Task: estimate the PBE0-D3(BJ)/SMD//B3LYP-D4 result for the breaking of the silicon-silicon bond in Si(SiH3)(OH)2-SiH3 (a molecular model of silicon) by HF under aqueous conditions (explicit solvation by 4 further H2O, 1 mol dm⁻³ etchant, by an associative mechanism) (remark: this method missed its lab check).
Answer: ΔGRC relative to isolated reactants (T = 25 °C) 15.1 kJ mol⁻¹, Gibbs free energy of the first transition state (Si-F bond formation) relative to the separated reactants at 25 °C 62.2 kJ mol⁻¹, Gibbs free energy change for forming the intermediate adduct from the separated reactants at 25 °C 44.0 kJ mol⁻¹, TS2 free energy relative to the sum of the isolated reactants (Si-Si breaking, transfer of 2 H, T = 25 °C) 72.6 kJ mol⁻¹ and Gibbs energy ΔG of the post-reactive complex relative to the reactants at infinite separation (25 °C) -89.7 kJ mol⁻¹

Q: What does r2SCAN give for a defect pair of substitutional yttrium on the lanthanum site and a native oxygen interstitial (Y_{La}–O_{i}) in hexagonal La2O3 (lowest-energy structure taken separately for each charge) (remark: not checked against measurements)?
A: The lowest eigenvalue of the elastic dipole tensor in charge state 0 (positive for lattice expansion) is 0.1 eV, the intermediate principal elastic dipole component, charge 0 (sign convention: positive = expansive) is 4.0 eV and the largest principal value of the elastic dipole tensor in charge state 0 (positive for lattice expansion) is 9.6 eV.